First-principles data

WC run on TiS, (10-10)-oriented film, approximately 8 Å thick, with Te on the outermost S sites finished: net moment = 0.27 μB/atom
DFT-LDA run on CeRhAs (space group Pnma), (010) surface, 8.6 Å film finished: mean distance to the nearest neighbour = 2.519 Å, distance between the film's outermost nuclei = 6.836 Å, shortest distance between two atoms = 2.450 Å
PET-MAD-S 1.6 (machine-learned potential) run on PtCu (space group P-6m2) finished: volume = 13.7 Å³/atom
HSE06@PBE run on zinc-blende GaP, phosphorus-site arsenic (As(P)), substitution level 1/16 finished: computed widest gap near the Fermi level = 2.262 eV, computed gap between filled and empty levels = 2.262 eV; vs measured: GaP (F-43m): band gap = 2.2 eV (p-type)
rev-vdW-DF2 run on GeIn2Te4 (space group R-3m) finished: volume = 30.1 Å³/atom
PET-OMAD-S+D3(BJ) (machine-learned potential) run on W2MoS3Se3 (space group Cm) finished: bulk modulus = 74 GPa
PBEsol+D3(BJ) run on BiSbTe3, neutral antimony on the bismuth site (Sb(Bi)) in a sheet, 35-atom host supercell finished: electron affinity = 4.56 eV
DFT (PBEsol) run on CoAgAl2(110) surface (space group P4/mmm), thickness t = 6.0 Å finished: net moment = 0.09 μB/atom
PET-OMat-S+D3(BJ) (machine-learned potential) run on Ge3Si3N8 (space group Cc) finished: energy of formation = -0.73 eV/atom
PBE+D3(BJ) run on In4Sb3As (space group P-43m) finished: energy of mixing from InSb and InAs in the F-43m structure = 15.28 meV/atom
DFT (PBEsol) run on rock-salt VC (space group Fm-3m), Ta substituting for V, 1 in 16 finished: density of states within about 0.4 eV of the Fermi level = 0.538 states/eV per atom
PBE+rVV10L run on MnCoNi6 (space group P4/mmm) finished: net moment = 1.10 μB/atom
SevenNet-l3i5 (machine-learned potential) run on ZrTa(010) surface (space group Cmmm), thickness t = 9.5 Å finished: surface energy = 1.06 J/m2
optB88-vdW run on Cd2ZnTe3(010) surface (space group Imm2), thickness t = 13.5 Å (remark: doubtful: it includes the strain energy of another functional's geometry) finished: surface energy = 0.34 J/m2
DFT-LDA run on MoTaS3Se (space group P3m1), selenium-site iodine (I(Se)), substitution level 1/4 finished: density of states within about 0.4 eV of the Fermi level = 0.347 states/eV per atom
r2SCAN meta-GGA run on L11 NiCu(11-20) surface (space group R-3m), thickness t = 3.7 Å (remark: doubtful: it includes the strain energy of another functional's geometry) finished: surface energy = 2.14 J/m2
PBE+D3(BJ) run on GaS (space group R-3m), 2D slab, 1-layer finished: cleavage energy = 0.29 J/m2
DFT (PBEsol) run on SrMgSe2 (space group P4/mmm), (110) surface, 8.9 Å film finished: electron affinity = 3.60 eV
RPBE run on MnNiF4 (space group Cmmm) finished: largest spin moment on one atom = 4.462 μB
DFT (PBE) run on Pd2PtCo3O6, (100) film, about 13 Å thick (on the ordered crystal's own axes), with Se for the outermost O finished: density of states within about 0.2 eV of the Fermi level = 0.386 states/eV per atom
r2SCAN meta-GGA run on BaSc2B2O7 (space group R32) finished: hole mass (harmonic mean over directions) = 2.475 m_e, highest zone-centre vibration of the computed cell = 1241 cm⁻¹
optB86b-vdW run on Zr2Ag, (001) film, about 12 Å thick, with Hf for the outermost Zr finished: density of states within about 0.2 eV of the Fermi level = 1.552 states/eV per atom
DFT (PBEsol) run on CaMgZn4As4 (space group P2/m), calcium-site sodium (Na(Ca)), substitution level 1/4 finished: substitution energy = 1.72 eV
DFT-LDA run on Sc5N4P (space group I4/m), (001) surface, 7.1 Å film (remark: doubtful: it includes the strain energy of another functional's geometry) finished: surface energy = 1.04 J/m2